β-phase Si3N4 (0001) surface functionalized with NH2 at 6.0 groups/nm² and NH at 6.0 groups/nm², etch step (*N)2SiF2 + COF2(g) → (*N)SiF3 + *N(COF) (COF2 breaking the Si-N back bond; once the site has reacted with 1 HF; the site also has a dative bond to *NH2), 1.50 nm² supercell
functional: transition-state theory on RPBE//r2SCAN+rVV10
remark: r2SCAN+rVV10 missed its lab check on barriers
log10 of the rate of crossing the barrier in s⁻¹ (from the gas at 1 Torr, per free site, 25 °C): -32.5
log10 of the rate of crossing the barrier in s⁻¹ (from the gas at 1 Torr, per free site, 250 °C): -18.6
log10 of the rate of crossing the barrier in s⁻¹ (from the gas at 1 Torr, per free site, 600 °C): -11.0

silanol-terminated SiO2(101) in the α-cristobalite structure, α_OH = 4.9 OH/nm² (single silanols only), reaction O-Mg(C5H5)* + H2O → O-Mg(OH)* + CpH (co-reactant's ligand exchange; following O-H* + MgCp2 → O-Mg(C5H5)* + CpH; the grafted Mg is bonded to one O and one OH of the surface), surface cell area 1.63 nm²
functional: transition-state theory on RPBE//r2SCAN+rVV10
remark: r2SCAN+rVV10 missed its lab check on barriers; the products lie above the transition state
log10 of the rate of crossing the barrier in s⁻¹ (from the gas at 1 Torr, per free site, 200 °C): 2.6
log10 of the rate of crossing the barrier in s⁻¹ (from the gas at 1 Torr, per free site, 300 °C): 2.5
log10 of the rate of crossing the barrier in s⁻¹ (from the gas at 1 Torr, per free site, 400 °C): 2.5
log10 of the rate constant of crossing the barrier in s⁻¹ (from the adsorbed state, 100 °C): 8.5
log10 of the rate constant of crossing the barrier in s⁻¹ (from the adsorbed state, 200 °C): 9.4
log10 of the rate constant of crossing the barrier in s⁻¹ (from the adsorbed state, 300 °C): 10.0

bare TiO2 anatase (101), etch step *TiF3 + HF(g) → *TiF3-F + H (on 1 O) (HF splitting its H-F bond; once the site has reacted with 3 HF), surface unit cell of 1.16 nm²
functional: transition-state theory on ωB97M-V//r2SCAN+rVV10
remark: not checked against measurements; a lower path may exist
log10 of the rate of crossing the barrier in s⁻¹ (from the gas at 1 Torr, per free site, 250 °C): 2.8
log10 of the rate of crossing the barrier in s⁻¹ (from the gas at 1 Torr, per free site, 600 °C): 2.9
log10 of the rate constant of crossing the barrier in s⁻¹ (from the adsorbed state, 25 °C): -1.3
log10 of the rate constant of crossing the barrier in s⁻¹ (from the adsorbed state, 250 °C): 5.1
log10 of the rate constant of crossing the barrier in s⁻¹ (from the adsorbed state, 600 °C): 8.5

a-InGaZnO4 surface, OH coverage 6.9 nm⁻², reaction O-Ta(NtBu)(NEt2)2* + H2O → O-Ta(NtBu)(NEt2)(OH)* + HNEt2 (co-reactant's ligand exchange; following O-H* + Ta(NtBu)(NEt2)3 → O-Ta(NtBu)(NEt2)2* + HNEt2; the grafted Ta is bonded to two O of the surface), surface cell area 1.16 nm²
functional: transition-state theory on r2SCAN+rVV10
remark: this method missed its lab check on barriers; a higher saddle may lie on the way; one patch of a glass that a learned potential made; the reference surface relaxed to a lower form
log10 of the rate of crossing the barrier in s⁻¹ (from the gas at 1 Torr, per free site, 200 °C): 3.9
log10 of the rate of crossing the barrier in s⁻¹ (from the gas at 1 Torr, per free site, 300 °C): 3.6
log10 of the rate of crossing the barrier in s⁻¹ (from the gas at 1 Torr, per free site, 400 °C): 3.4
log10 of the rate constant of crossing the barrier in s⁻¹ (from the adsorbed state, 100 °C): 2.5
log10 of the rate constant of crossing the barrier in s⁻¹ (from the adsorbed state, 200 °C): 4.6
log10 of the rate constant of crossing the barrier in s⁻¹ (from the adsorbed state, 300 °C): 6.0

clean Ge(001)-(2×1) surface, reaction GeCl4(g) → GeCl3* + Cl* (dissociative adsorption; the two halves go to facing atoms of two dimer rows) at whichever two nearby dimer atoms give the lowest path (bare Ge and bare Ge), surface cell area 2.56 nm²
functional: transition-state theory on HSE06-D3(BJ)//r2SCAN+rVV10
remark: r2SCAN+rVV10 missed its lab check on barriers; a barrierless path may exist
log10 of the rate of crossing the barrier in s⁻¹ (from the gas at 1 Torr, per free site, 400 °C): 4.3
log10 of the rate of crossing the barrier in s⁻¹ (from the gas at 1 Torr, per free site, 500 °C): 4.0
log10 of the rate constant of crossing the barrier in s⁻¹ (from the adsorbed state, 300 °C): 10.5
log10 of the rate constant of crossing the barrier in s⁻¹ (from the adsorbed state, 400 °C): 10.7
log10 of the rate constant of crossing the barrier in s⁻¹ (from the adsorbed state, 500 °C): 10.9

otherwise H-passivated Si(001)-2×1 surface with rebonded SB steps, reaction Si2H6(g) → SiH3* + SiH3* (dissociative adsorption; SiH3 goes to the Si atom and SiH3 to the Ge atom) at two neighbouring rebonded atoms at a step's foot (bare Si and bare Ge), surface cell area 4.73 nm²
functional: transition-state theory on RPBE//r2SCAN+rVV10
remark: r2SCAN+rVV10 missed its lab check on barriers
log10 of the rate of crossing the barrier in s⁻¹ (from the gas at 1 Torr, per free site, 400 °C): -2.2
log10 of the rate of crossing the barrier in s⁻¹ (from the gas at 1 Torr, per free site, 600 °C): -1.2
log10 of the rate of crossing the barrier in s⁻¹ (from the gas at 1 Torr, per free site, 800 °C): -0.5
log10 of the rate of crossing the barrier in s⁻¹ (from the gas at 1 Torr, per free site, 1000 °C): 0.0

clean Si(001)-2×1, strained by −3.0% in its plane, reaction Ge2H6(g) → GeH3* + GeH3* (dissociative adsorption; the two halves go to facing atoms of two dimer rows) at whichever two nearby dimer atoms give the lowest path (bare Si and bare Si), 2.22 nm² cell
functional: transition-state theory on r2SCAN+rVV10
remark: this method missed its lab check on barriers; a state with two lone dangling bonds may have a lower, spin-polarized form
log10 of the rate of crossing the barrier in s⁻¹ (from the gas at 1 Torr, per free site, 400 °C): 1.2
log10 of the rate of crossing the barrier in s⁻¹ (from the gas at 1 Torr, per free site, 600 °C): 1.4
log10 of the rate of crossing the barrier in s⁻¹ (from the gas at 1 Torr, per free site, 800 °C): 1.5
log10 of the rate of crossing the barrier in s⁻¹ (from the gas at 1 Torr, per free site, 1000 °C): 1.7
log10 of the rate constant of crossing the barrier in s⁻¹ (from the adsorbed state, 400 °C): 7.3
log10 of the rate constant of crossing the barrier in s⁻¹ (from the adsorbed state, 600 °C): 8.5

amorphous Al2O3 with an areal fluorine density of 7.2 atoms/nm², etch step *AlF + HCl(g) → *AlF-Cl + H (on 1 O) (HCl splitting its H-Cl bond), at a site with one Al that starts bonded to F at 1.78, O at 1.80, O at 1.88, O at 1.88 and O at 1.88 Å, 1.11 nm² cell
functional: transition-state theory on RPBE//r2SCAN+rVV10
remark: not checked against measurements; a lower path may exist; a surface atom is also pulled from its site; one patch of a glass that a learned potential made; one site of one small amorphous model; the surface is metastable, as it has a lower form
log10 of the rate of crossing the barrier in s⁻¹ (from the gas at 1 Torr, per free site, 250 °C): 0.7
log10 of the rate of crossing the barrier in s⁻¹ (from the gas at 1 Torr, per free site, 600 °C): 1.6
log10 of the rate constant of crossing the barrier in s⁻¹ (from the adsorbed state, 25 °C): 5.5
log10 of the rate constant of crossing the barrier in s⁻¹ (from the adsorbed state, 250 °C): 8.7